DFT results

Formula	Space group	Case	Method	Remark	Result
MnAl6Ge2	P-62m	-	HSE06	-	electronic density of states near the Fermi level (within about 0.2 eV) 0.206 states/eV per atom
ZnSi5	Cmmm	-	r2SCAN+SOC	-	electronic density of states near the Fermi level (within about 0.2 eV) 0.377 states/eV per atom
Ni5Au3	No. 65	-	HSE12s	doubtful: the cell isn't fully relaxed	electronic density of states near the Fermi level (within about 0.2 eV) 0.250 states/eV per atom; spin polarisation in the vicinity of the Fermi level -8.13 %; maximum site-projected spin moment 1.040 μ_B
orthorhombic PdSn	-	uniaxial [010] strain of +1.6%	r²SCAN	-	electronic density of states near the Fermi level (within about 0.2 eV) 0.237 states/eV per atom; energy difference ΔE with respect to the unstrained lattice 0.740 meV per atom; uniaxial stress σ (positive in tension) 0.790 GPa
YIr2B2	Fddd	-	SCAN	-	electronic density of states near the Fermi level (within about 0.2 eV) 0.414 states/eV per atom
Si3Ge6C	No. 160	uniaxial [0001] strain of +2%	LDA	-	electronic density of states near the Fermi level (within about 0.2 eV) 0.064 states/eV per atom
Pd7Pb	No. 225	cell parameters taken from Ag7Pb	r²SCAN	-	electronic density of states near the Fermi level (within about 0.2 eV) 1.460 states/eV per atom; VRH shear modulus G 13.75 GPa; polycrystalline Young's modulus (Hill) 38.20 GPa; single-crystal elastic constant C11 67.05 GPa; single-crystal elastic constant C12 52.86 GPa; single-crystal elastic constant C44 21.36 GPa
CaPtAs2	No. 63	cell parameters taken from BaPtAs2	PBEsol	-	electronic density of states near the Fermi level (within about 0.2 eV) 0.388 states/eV per atom
BaLaFeNbO6	Cm	-	r²SCAN	-	electronic density of states near the Fermi level (within about 0.2 eV) 0.320 states/eV per atom; spin polarisation in the vicinity of the Fermi level -100 %; maximum site-projected spin moment 3.737 μ_B
Ir3Co4	No. 71	3 GPa	r²SCAN	-	electronic density of states near the Fermi level (within about 0.2 eV) 1.161 states/eV per atom; spin polarisation in the vicinity of the Fermi level -35.30 %; maximum site-projected spin moment 2.017 μ_B
Hf6P2As	No. 189	-	HSE06	-	electronic density of states near the Fermi level (within about 0.2 eV) 0.448 states/eV per atom
TiNb2	No. 63	ε_biax = -1% in the (100) plane	r²SCAN	-	electronic density of states near the Fermi level (within about 0.2 eV) 1.370 states/eV per atom; energy difference ΔE with respect to the unstrained lattice 2.072 meV per atom; avg. in-plane stress (+ = tension) -1.916 GPa
rock-salt InP	Fm-3m	-0.5% biaxial strain in the (001) plane	r²SCAN	-	electronic density of states near the Fermi level (within about 0.2 eV) 0.502 states/eV per atom; average electron speed at the Fermi level 7.000 10⁵ m/s; energy difference ΔE with respect to the unstrained lattice 0.603 meV per atom; avg. in-plane stress (+ = tension) -0.927 GPa
ordered Hf0.5Ti1.5CN	No. 47	ε_biax = +1% in the (001) plane	LDA	-	electronic density of states near the Fermi level (within about 0.2 eV) 0.310 states/eV per atom
PbHgSeTe	No. 99	-	rSCAN	doubtful	electronic density of states near the Fermi level (within about 0.2 eV) 0.411 states/eV per atom
La4Au3Ge	No. 25	-	PBEsol	-	electronic density of states near the Fermi level (within about 0.2 eV) 0.891 states/eV per atom; VRH shear modulus G 18.71 GPa; polycrystalline Young's modulus (Hill) 51.60 GPa; VRH Poisson's ratio 0.379; longitudinal sound velocity v_l (polycrystalline) 3.174 km s⁻¹; v_t (polycrystal) 1.403 km s⁻¹
elemental uranium (U)	No. 63	-	SCAN	-	electronic density of states near the Fermi level (within about 0.2 eV) 1.847 states/eV per atom; average electron speed at the Fermi level 3.211 10⁵ m/s
Fe2Sn	No. 164	-	LDA+SOC	-	electronic density of states near the Fermi level (within about 0.2 eV) 0.849 states/eV per atom; maximum site-projected spin moment 2.263 μ_B; maximum on-site orbital magnetic moment (absolute value) 0.069 μ_B
BaAl4	No. 139	ε_biax = -1.5% in the (001) plane	PBEsol+D3	-	electronic density of states near the Fermi level (within about 0.2 eV) 0.253 states/eV per atom; energy difference ΔE with respect to the unstrained lattice 3.307 meV per atom; avg. in-plane stress (+ = tension) -1.601 GPa
ZrNiSi	No. 189	cell parameters taken from ZrRuSi	LDA	-	electronic density of states near the Fermi level (within about 0.2 eV) 0.491 states/eV per atom
InAu2SnBi	No. 12	-	TM	-	electronic density of states near the Fermi level (within about 0.2 eV) 0.407 states/eV per atom
Zr3Nb2C4	C2/m	-	r²SCAN	-	electronic density of states near the Fermi level (within about 0.2 eV) 0.287 states/eV per atom
K2CrSe2	No. 72	-	LDA	not the ground state	electronic density of states near the Fermi level (within about 0.2 eV) 0.489 states/eV per atom; spin polarisation in the vicinity of the Fermi level 100 %; maximum site-projected spin moment 3.626 μ_B
LuIrAl	No. 189	cell parameters taken from UIrAl	PBEsol	-	electronic density of states near the Fermi level (within about 0.2 eV) 0.726 states/eV per atom
FeCo2Rh	No. 119	cell parameters taken from FeIr2Rh	PBEsol	-	electronic density of states near the Fermi level (within about 0.2 eV) 1.284 states/eV per atom; average electron speed at the Fermi level 2.483 10⁵ m/s; spin polarisation in the vicinity of the Fermi level -61.00 %; maximum site-projected spin moment 2.847 μ_B; magnetocrystalline anisotropy energy (positive for an easy axis) 0.002 meV per atom; magneto-crystalline anisotropy energy (MAE) per volume (positive values favour an easy axis) 0.028 MJ/m³
Cd4SnTe5	No. 166	-	LDA	-	electronic density of states near the Fermi level (within about 0.2 eV) 0.218 states/eV per atom
CoPtNi2Si4	I4mm	on the lattice of CoPtNi2Al4	optB88-vdW	-	electronic density of states near the Fermi level (within about 0.2 eV) 0.426 states/eV per atom
Hf4VRuN4	Cm	-	PBEsol	-	electronic density of states near the Fermi level (within about 0.2 eV) 0.459 states/eV per atom
Hf3NbMn4	No. 47	cell parameters taken from Ti3NbMn4	PBEsol	-	electronic density of states near the Fermi level (within about 0.2 eV) 0.895 states/eV per atom
AgCu2	Cmcm	-	v2-sregTM	-	electronic density of states near the Fermi level (within about 0.2 eV) 0.307 states/eV per atom
CrV2CN2	No. 139	cell parameters taken from CrNb2CN2	optB88-vdW	-	electronic density of states near the Fermi level (within about 0.2 eV) 0.649 states/eV per atom; spin polarisation in the vicinity of the Fermi level -3.33 %; maximum site-projected spin moment 2.011 μ_B
SrPtAs2	No. 63	-	AM05	-	electronic density of states near the Fermi level (within about 0.2 eV) 0.313 states/eV per atom